a-TiSi2O6, one NH3 molecule, at one cell's bottleneck, in a ring of 3 Ti, 3 Si and 6 O atoms, centred 1.84 Å from the nearest atom of the undisturbed glass, closest contact H to O 2.00 Å; transition-state theory on r²SCAN+rVV10 (remark: not checked against measurements; a learned potential made the glass; uncertain by an order of magnitude or more; a real film may be far more permeable); log10 of the permeability in mol/(m s Pa) (that cell's, dilute gas, 200 °C): -20.5; log10 of the permeability in mol/(m s Pa) (that cell's, dilute gas, 400 °C): -19.1; log10 of the permeability in mol/(m s Pa) (that cell's, dilute gas, 900 °C): -17.5